Simulation summary

1. near-interface H_i at the GaN(0001)/Al₂O₃ interface, 5.1 Å into the amorphous Al2O3 from interface 1, the Ga face, (0001), of GaN against Al2O3, bonded to 1 O at charge +1, bonded to 1 Al at charge -1: HSE06 (remark: one site in one model; the H stays a proton, with its electrons on the stack's own atoms) net spin moment (charge state 0) 1 μB, length of the H atom's shortest bond, to O (charge state 0) 1.03 Å, intrinsic atomic orbital (IAO) charge of the H atom (charge state 0) 0.30 e, largest Hirshfeld spin of one atom, on Al (charge state 0) 0.31 μB
2. clean (0001) surface of cobalt, surface Co atom (bonded to H and 9 Co; level with the adsorbate-free surface's top heavy atom; one of 2 alike) beside reacted PH3 (split into PH2 (on Co) and H (on Co)), coverage 1.19 per nm²: PBEsol ΔSCF on r2SCAN+rVV10 geometries (remark: its lab check passed, but had no case like this; other products may be lower; about the mean of a spin-split line) core-level Co 2p3/2 binding-energy shift (relative to the substrate's own line) -0.16 eV
3. elementary step cyclo[C(CH₂CH₃)(SiI)CHCHCHCH]* ⟶ cyclo[C(CH₂CH₃)(Si)CHCHCHCH]* + I* on the Ni-terminated (100) facet of δ-Ni₂Si in the cell setting b < a < c: rev-vdW-DF2 (remark: not checked against measurements) reaction energy (each species adsorbed separately) -1.01 eV
4. single I atom adsorbed on a suspended 2H-WS₂ monolayer: HSE06 (remark: not checked against measurements) binding energy of the free neutral atom to the sheet (positive if bound) 0.23 eV
5. wurtzite AlN in No. 186, Si atom occupying a N lattice site, charge +2, spin 3/2, about C3v symmetry, nucleus: Al with 4 N at 1.85 to 1.94 Å and 1 Al at 2.61 Å, 4.6 Å from the atom with the most spin, mean of 3 alike: DD-PBE0 on HSE06 geometries net spin on the atom (in its Voronoi cell) 0.009 electrons
6. amorphous Si₃N₄ with surface densities of 4.3 NH₂ and 4.3 NH per nm², reaction N-H* + Ru(EtCp)2 → N-Ru(EtCp)* + EtCpH (Ru(EtCp)2 = bis(ethylcyclopentadienyl)ruthenium) at a full inhibitor layer of HCOOH (bound by HCOOH + NH2* → CHO2* + NH3; 4.3 per nm²), less one molecule per cell,, 1.16 nm² cell: r2SCAN+rVV10 (remark: not checked against measurements; its edge-sharing tetrahedra may be unusually reactive; one patch of a glass that a learned potential made; the separated products may be too high; the slab has a lower form) reaction energy (from the separated reactants to the separated products) 2.36 eV
7. low-density a-InGaZnO₄ model with ρ = 5.24 g·cm⁻³, Ga atom (bonded to 4 O; 2.19 Å from the defect) at an O vacancy (charge +2; the missing O was bonded to 1 Ga and 2 Zn; nearest metals Zn at 1.9 Å, Zn at 2.0 Å, Ga at 2.2 Å, Zn at 3.3 Å and Ga at 3.5 Å): r2SCAN (remark: not checked against measurements; a learned potential made the glass; without the cell's charged background, about 0.2 eV higher per unit of positive charge; with the core hole its sign may differ) initial-state Ga 1s binding-energy shift (relative to its element's mean in the defect-free film) -0.16 eV, initial-state Ga 1s binding-energy shift (relative to the same atom without the defect) 0.58 eV
8. Cu_Mo point defect in suspended monolayer 2H-MoS₂: r2SCAN+rVV10 + SOC (remark: such values missed their lab check) transition level above valence band (+1/0) 0.14 eV, transition level below conduction band (+1/0) 1.59 eV, transition level relative to the vacuum level (+1/0) -5.99 eV, transition level above valence band (0/-1) 1.06 eV, transition level below conduction band (0/-1) 0.67 eV, transition level relative to the vacuum level (0/-1) -5.06 eV
9. one Fe atom on a substrate-free 1H-MoS₂ single layer with an isolated S vacancy in the upper atomic plane of S, at the transition state for passing through: r2SCAN+rVV10 height above the sheet's mid-plane -0.30 Å, Bader charge of Fe 0.47 e, Hirshfeld moment of Fe 1.70 μB, net spin moment 2 μB, shortest Fe-Mo distance 2.21 Å, shortest Fe-S distance 2.24 Å
10. 4H-SiC in No. 186, Ga atom occupying a Si lattice site, on the hexagonal site of Si, net spin 1 μB at charge 0 and 0 μB at charge -1: DD-r2SCAN transition level above valence band (0/-1) 0.35 eV, transition level below conduction band (0/-1) 3.15 eV [experiment: SiC (4H, P63mc): defect level above the valence band = 0.27 eV (for Ga, acceptor), defect level above the valence band = 267 meV, or 0.267 eV (for Ga, acceptor, cubic site, photoluminescence)]
11. bare Ge(111)-(2×2) surface with adatoms, reaction PH3(g) → PH2* + H* (dissociative adsorption; PH2 goes to the Ge rest atom and H to the Ge adatom) at an adatom and the nearest rest atom (bare Ge and bare Ge), 1.66 nm² cell: r2SCAN+rVV10 length of the new P-Ge bond in the product 2.34 Å, length of the new H-Ge bond in the product 1.55 Å
12. SiO₂ with an amorphous structure, one Cl2 molecule: rev-vdW-DF2 on r2SCAN+rVV10 geometries (remark: not checked against measurements; a learned potential made the glass) solution energy at the lowest site (from the free gas, negative if bound, median over 5 cells) -0.56 eV
13. H₃PO₄ + Si(OH)(OSiH₃)₃ = Si(OH)(OSiH₃)₂(OP(O)(OH)₂) + SiH₃(OH) (aqueous, forward reaction), undissociated molecules at 1 mol/L in pure water, no explicit solvent: DLPNO-CCSD(T)/CBS//B3LYP-D4 plus ωB97M-V/SMD solvation (remark: checked against only a few measurements) Gibbs energy of reaction at 25 °C 9.9 kJ/mol
14. Hf(NH₂)I₄(ads) → Hf(NH)I₄(ads) + H(ads) on HfN(100) with mixed Hf/N termination: RPBE//rev-vdW-DF2 (remark: the program warned about an electronic state) activation barrier from the adsorbed reactant 1.37 eV
15. a-In-Ga-O (cation ratio In:Ga = 2:1), O atom (bonded to 3 In; 3.29 Å from the defect) at interstitial H (charge -1; as H on metal; nearest metals Ga at 1.5 Å, Ga at 2.6 Å, Ga at 2.9 Å, In at 2.9 Å and In at 3.3 Å): r2SCAN (remark: not checked against measurements; a learned potential made the glass; usually not the lowest form at this charge; includes a lasting rearrangement of the glass; without the cell's charged background, about 0.2 eV higher per unit of positive charge; with the core hole its sign may differ) initial-state O 1s binding-energy shift (relative to its element's mean in the defect-free film) -0.76 eV, initial-state O 1s binding-energy shift (relative to the same atom without the defect) -0.17 eV
16. amorphous Al₂O₃ with 7.2 F/nm², reaction Al(CO)* + 3 F* → Al vacancy + AlF3(CO)(g) at a top Al atom (originally bonded to 2 O and 2 F), 1.11 nm² cell: RPBE//r2SCAN+rVV10 (remark: not checked against measurements; a state may be metastable; one patch of a glass that a learned potential made; the surface is metastable, as it has a lower form) desorption energy of the etch product 0.85 eV